DFT-r2SCAN predicts that diffusion of the pair of substitutional Ti and a vacancy on Al sites along the Σ3 (112)[1-10] symmetric tilt grain boundary in L12 Al3Sc (remark: not checked against measurements; not relaxed in its magnetic state) has a migration barrier in the easiest direction minus the bulk's of 1.15 eV and a migration barrier in the easiest direction minus the bulk's, plus the segregation energy of -0.31 eV.